Calculated properties

1. Sn(N(CH3)2)4 + HCl → Sn(N(CH3)2)3Cl + HN(CH3)2 (gas phase): collision theory for hard spheres 5 Å across (remark: not checked against measurements; no saddle was found, and the real rate may be far lower) upper limit to log₁₀ k at 100 °C (high-pressure limit, k in cm³ molecule⁻¹ s⁻¹) -9.4, upper limit to log₁₀ k at 200 °C (high-pressure limit, k in cm³ molecule⁻¹ s⁻¹) -9.4, upper limit to log₁₀ k at 300 °C (high-pressure limit, k in cm³ molecule⁻¹ s⁻¹) -9.3, upper limit to log₁₀ k at 400 °C (high-pressure limit, k in cm³ molecule⁻¹ s⁻¹) -9.3
2. gas-phase reaction CH3CH2NH2 → C2H4 + NH3: transition-state theory on PBE0-D3(BJ) with Lindemann falloff (remark: the same calculation in ωB97M-V missed its lab check on main-group rates) common logarithm of the gas-phase rate coefficient in s⁻¹ at 300 °C, N2 pressure 100 Pa -11.8
3. In_i in amorphous LaAlO3, q = 0, average of the lowest-energy sites of the cells: HSE06 on r²SCAN geometries (remark: not checked against measurements; a learned potential made the glass; charge or spin leaves the guest in some cells) incorporation energy relative to an isolated In atom 0.49 eV
4. amorphous InGaZnO4 of low density (5.53 g/cm³), hydroxyl's O at interstitial H (charge +1): r²SCAN with a full core hole (remark: such values missed their lab check; a learned potential made the glass; some sites aren't minima in HSE06; some sites include a lasting rearrangement of the glass) ⟨E_onset⟩ of O K-edge XAS over the 5 sites bound to 2 In and 1 Zn (σ = 0.25 Mb, 1 eV smearing, energy scale set by the measured ZnO peak) 533.33 eV, mean O K-edge absorption onset over the 3 sites bonded to 3 In (cross-section threshold 0.25 Mb, 1 eV broadening, calibrated to the measured ZnO peak) 532.99 eV, ⟨E_onset⟩ of O K-edge XAS over the 4 sites bound to 1 In and 1 Ga (σ = 0.25 Mb, 1 eV smearing, energy scale set by the measured ZnO peak) 533.25 eV, mean O K-edge absorption onset over the 3 sites bonded to 1 In, 1 Ga and 1 Zn (cross-section threshold 0.25 Mb, 1 eV broadening, calibrated to the measured ZnO peak) 533.62 eV, site-averaged O K-edge XANES centroid (37 sites, range 528–548 eV, broadening 1 eV, aligned to the experimental ZnO peak) 539.36 eV, centroid energy Ec of the O K-edge X-ray absorption spectrum (integration window 528–548 eV, 1 eV broadening, measured ZnO peak as energy calibrant, smallest value for 37 sites) 538.89 eV
5. gallium(III) nitride, S incorporated on the N sublattice next to F incorporated on the N sublattice, spin state with total moment 1 μB for defect charge +2 and 0 μB for defect charge +1: DD-r²SCAN + one-dimensional multiphonon theory with HSE06 coupling (remark: one charge is never the lowest (negative U); the pair isn't bound at some charges; from an extrapolated curve; such values missed their lab check badly, and real capture can be far faster) direct non-radiative multiphonon capture cross-section for electrons at 300 K, defect initially in charge state +2 3.3e-14 cm²
6. metallic rhodium (space group Fm-3m, #225), C adatom on the (111) surface, step-bound C* with 2 edge-row and 1 foot-row Rh as bonded neighbors, 1 C* per 8.0 Å of close-packed B step (triangular microfacet), unreconstructed vicinal (332), 12.3 Å terraces: PBEsol (remark: not checked against measurements; on a coarse k-mesh; may be a saddle) energy relative to the most stable step site 0.86 eV
7. surface reaction MoO2I2_ads → MoOI2_ads + O_ads on Mo(110) with 7.1 × 10¹⁴ cm⁻² of preadsorbed CH3, simulation cell of 1.12 nm² in the surface plane: rev-vdW-DF2 (remark: the saddle has no imaginary mode on a rigid slab) Mo-O bond length in the transition state (breaking bond) 3.03 Å, total net Bader charge of the adsorbed species in the TS geometry -2.14 e, change in forward activation energy on including zero-point energy -0.02 eV
8. wurtzite AlN (space group P63mc), Ca on Al's site next to interstitial H, charge -1, spin 1/2, about Cs symmetry, nucleus: N with 4 Al at 1.88 to 1.92 Å, 2.16 Å from the atom with the most spin: r²SCAN on HSE06 geometries (remark: this charge is never the stable one) e²Qq/h (¹⁴N) -0.15 MHz, net spin within the atom's Voronoi cell 0.048 electrons
9. gaseous Bi(C15H39N4Si3) (C15H39N4Si3 has SMILES C[Si](C)(C)[N-]CCN(CC[N-][Si](C)(C)C)CC[N-][Si](C)(C)C), corresponding to the crystal of space group R-3 with a primitive cell of 2 formula units: rev-vdW-DF2 magnitude of the molecular dipole 1.12 D, lowest harmonic frequency ω_min 19 cm⁻¹, average Bi–N bond length 2.214 Å
10. polar orthorhombic (Pca21) HfO2 with La on 12.5% of the cation sites and Mo on 6.25% of the cation sites, σ = 0, single SQS configuration, Hf26La4Mo2O64: r²SCAN+rVV10 (remark: not checked against measurements) average high-frequency dielectric constant ε∞ 4.90
11. clean Pt(111), C atom (in C9H15Pt; bonded to H, 2 C and Pt, and to Pt of the surface; one of 2 alike) of the adsorbed product of the step Pt(MeCp)Me3 → C9H15Pt* + H* (Pt(MeCp)Me3 dissociates at a C-H bond of the ring's methyl), adsorbed at an areal density of 0.94/nm²: PBEsol ΔSCF on r²SCAN+rVV10 geometries (remark: its lab check passed, but had no case like this; the program warned about the relaxation's electronic state; the product may have lower forms) binding energy of the C 1s photoemission line (zero at the Fermi level, calibrated using one measured line) 284.55 eV
12. bare Cu(100), N atom (in C6H18N3Sn; bonded to 2 C and Sn, and to Cu of the surface) of reacted Sn(NMe2)4 (split into C6H18N3Sn (on Cu) and C2H6N (on Cu)), coverage 0.99 per nm²: r²SCAN on r²SCAN+rVV10 geometries (remark: other products may be lower) ground-state Bader charge of N -1.22 e, q_Bader(N) with the core hole (hole charge included) -1.18 e, Bader electrons gained by the adsorbate upon core-hole creation (overestimates the charge transfer) 0.65
13. Si dangling bond with one Ge, one O and one Si neighbour near the interface of HfO2/SiO2 on (001)-oriented Si0.75Ge0.25 strained to Si, 0.6 Å into the Si0.75Ge0.25 from interface 1, the upper (001) face of Si0.75Ge0.25 against SiO2, total charge 0, reaction: Si• + H2O → Si-OH + H: HISS (remark: one path at one site in one model; the released atom ends up bonded, not free; an end point may not be fully relaxed; the path dips below its start; the path dips below its end; the products have a lower arrangement; not checked against measurements) reaction energy ΔEr (EFS − EIS) -0.13 eV
14. net deposition reaction 5 Mo(N(CH3)2)4(gas) + 3 SiH3CH3(gas) = Mo5Si3(solid) + 20 CH3NCH2(gas) + 13 H2(gas) + 3 CH4(gas): r²SCAN+rVV10//rev-vdW-DF2 (remark: this method missed its lab check, putting depositions too far uphill) E_elec(products) − E_elec(reactants) 14.01 eV, reaction Gibbs energy at 200 °C with all gaseous species at partial pressures of 1 bar -8.15 eV, reaction Gibbs energy at 300 °C with all gaseous species at partial pressures of 1 bar -12.08 eV, reaction Gibbs energy at 400 °C with all gaseous species at partial pressures of 1 bar -16.02 eV
15. Si (Fd-3m) with Se on 3.12% of the Si sites (1.5×10²¹ cm⁻³), periodic array of neutral dopants, at the undoped r2SCAN lattice, no spin-orbit coupling: HSE06 on r²SCAN geometries (remark: not checked against measurements; its carriers are neither clearly free nor bound; the conduction band edge is ill-defined) doping-induced energy shift of the bottom level of the split CB edge manifold -0.466 eV, lowest-sublevel spectral weight of the split conduction band minimum (CBM) 56 %, change in energy on doping of the second-lowest level arising from the conduction band edge splitting 0.191 eV, Bloch spectral weight of the next-to-lowest level of the split CB edge 38 %
16. amorphous multicomponent oxide with In, Ga and Zn cations in a mole ratio of 3:2:1, O atom (bonded to 3 In at 2.06 to 2.26 Å), non-defective cell, melt-quench realization 8: r2SCAN (remark: such values missed their lab check; a learned potential made the glass; the sign means little, as η is near 1) ¹⁷O NMR quadrupolar coupling parameter C_Q -5.15 MHz, electric-field-gradient (EFG) asymmetry η 0.97